First-principles data

Formula; Space group; Case; Theory; Remark; Result; observed
trigonal tantalum hemicarbide; P3̄1m; -; GGA-PBE; -; "density 14.85 g/cc; avg. NN distance rNN 2.186 Å; cell parameter a 5.420 Å; lattice constant c 4.932 Å; mean interatomic distance between carbon and its 6 nearest neighbouring atoms 2.189 Å"; Ta2C (hexagonal): density = 15.1 g/cm³ (298 K)
orthorhombic aluminium niobate; Cmc2₁; -; DFT-LDA; doubtful: it includes the strain energy of another functional's geometry; ΔHf -3.10 eV atom⁻¹; -
Ba2YNbO6; Fm-3m; (110) surface, 6.0 Å film; MACE-MPA-0 (machine-learned potential); -; surface formation energy 1.17 J m-2; -
LaGa2; P6/mmm; neutral Ga vacancy, 24-atom cell; GGA-PBEsol; -; "average outward movement of the atoms coordinating the defect site -0.064 Å; largest displacement magnitude among host-lattice atoms 0.064 Å"; -
monoclinic CoNiAl₅ (010); Cm; 5.6 Å thick layer; r2SCAN meta-GGA; -; E_vac − EF 4.42 eV; -
Zr3Ti5N4; Amm2; -; PET-OMat-S (machine-learned potential); -; bulk elastic modulus 183 GPa; -
B1 cadmium sulphide (110); -; 5.7 Å thick layer; GGA-PBE; doubtful: it includes the strain energy of another functional's geometry; surface formation energy 0.66 J m-2; -
monoclinic ordered W₀.₅Mo₀.₅O₃; Pm; ultrathin sheet, thickness 1 layer; r²SCAN+rVV10; doubtful; ionization energy 9.18 eV; -
monoclinic BTO; Pm; neutral Ba self-interstitial (Baᵢ), 30-atom cell, μi = μi(pure element); RPBE; doubtful: it includes the strain energy of another functional's geometry; formation energy E_f 8.52 eV; -
rhombohedral WRu (112̄0); R3̄m; 8.3 Å thick layer; r²SCAN+SOC; doubtful: it includes the strain energy of another functional's geometry; surface formation energy 2.87 J m-2; -
trigonal Ga₂NP (112̄0); P3m1; 7.0 Å thick layer; r²SCAN+D4; -; electron affinity χ 4.08 eV; -
phase III potassium nitrate (112̄0); -; 8.3 Å thick layer; r2SCAN meta-GGA; -; "avg. NN distance rNN 1.556 Å; height difference between the highest and lowest nuclei in the film 7.035 Å; shortest interatomic distance d_min 1.257 Å"; -
L12 Pd₃Pt; Pm3̄m; -; EAM (force field); -; cell volume per atom 14.6 Å³/atom; -
tetragonal tetrapalladium sulfide (100); P4̄2₁c; 5.1 Å thick layer; r2SCAN meta-GGA; -; E_vac − EF 5.12 eV; -
triclinic ordered In₀.₇₅Ga₀.₂₅P; P1; neutral missing In atom (v_{In}) (site 2 of 3), 32-atom supercell; GGA-PBEsol; -; "average outward movement of the atoms coordinating the defect site -0.333 Å; largest displacement magnitude among host-lattice atoms 0.437 Å"; -
orthorhombic Si₃C (110); Imm2; 16.1 Å thick layer; Tersoff (force field); -; surface formation energy 2.17 J m-2; -
wurtzite ZnO; P63mc; (10-10) surface, 8.4 Å film; HSE06@PBE; -; calculated smallest valence-to-conduction band gap at the same k-point 2.710 eV; bulk ZnO (P63mc): band gap = 3.44 eV (0 K, direct)
orthorhombic CdSbS₂Cl (001); Pnma; 6.4 Å thick layer; HSE06 hybrid DFT; -; calculated smallest valence-to-conduction band gap at the same k-point 2.030 eV; -
monoclinic indium disilicate; C2/m; N substitutional on O (N_{O}) (site 2 of 3), with 7.14% nitrogen; GGA-PBEsol; -; "cell parameter a 6.658 Å; b lattice parameter 8.683 Å; lattice constant c 4.764 Å; average bond length at the dopant site (2 nearest neighbors) 1.675 Å; atomic volume change ΔΩ/Ω0 0.894 %"; -
orthorhombic WMo₂Si₆ (001); C222; 6.6 Å thick layer; GGA-PBEsol; -; E_vac − EF 4.31 eV; -
tetragonal TiVO₄ (100); I4̄m2; 5.7 Å thick layer; GGA-PBE; -; E_vac − EF 4.71 eV; -
tetragonal Ga₇HgAs₈; P4̄m2; two solute atoms far from each other; GGA-PBE; -; calculated energy gap between occupied and unoccupied states 0.000 eV; -
MoRu; P-6m2; (11-20) surface, 6.9 Å film; DFT-LDA; -; calculated band-gap energy 0.00 eV; bulk Mo0.5Ru0.5 (alloy): band gap = 0 eV (a metal, no gap)
trigonal In₂AlSb₂As; P3m1; Cd substitutional on In (Cd_{In}) (next to 3 As and 1 Sb), with 25% cadmium; DFT-LDA; doubtful; "total magnetization of the cell 0.000 Bohr magnetons; max. atomic spin moment ms 0.000 Bohr magnetons"; -
hexagonal VNbC₂ (112̄0); P6̄m2; 7.6 Å thick layer; GGA-PBEsol; -; E_vac − EF 3.90 eV; -
monoclinic GaAl₄P₄As; Cm; neutral missing Al atom (v_{Al}) (site 4 of 4), 30-atom supercell; GGA-PBE; -; "average outward movement of the atoms coordinating the defect site -0.077 Å; largest displacement magnitude among host-lattice atoms 0.193 Å"; -
tetragonal MgCdZn₂Te₄; P4̄m2; neutral Cd-on-Te antisite defect (Cd_{Te}) (next to 2 Cd and 2 Zn), 32-atom cell, μi = μi(pure element); r2SCAN meta-GGA; doubtful: it includes the strain energy of another functional's geometry; formation energy E_f 3.48 eV; -
WSTe; P-6m2; neutral W vacancy (next to 6 S), 36-atom cell; r2SCAN meta-GGA; doubtful: the moment doesn't fit the electron count, so bands are partly filled on this k-mesh; "total magnetization of the cell 0.527 Bohr magnetons; max. atomic spin moment ms 0.131 Bohr magnetons"; -
SnSi7; Amm2; neutral Sn vacancy, 32-atom cell, Sn-rich; DFT-LDA; doubtful: it includes the strain energy of another functional's geometry; formation energy E_f 2.47 eV; -
In2SeS; Pmn21; (100) surface, 8.2 Å film; SCAN; -; calculated band-gap energy 1.55 eV; -
TaSe2; P63/mmc; sheet, 2 layers; PBE+D3(BJ); -; total DOS at the Fermi energy 0.912 states/eV per atom; -
tetragonal SnSiTe; P4/nmm; ultrathin sheet, thickness 1 layer; LDA (VWN); -; density of states within about 0.2 eV of the Fermi energy 0.458 states/eV per atom; -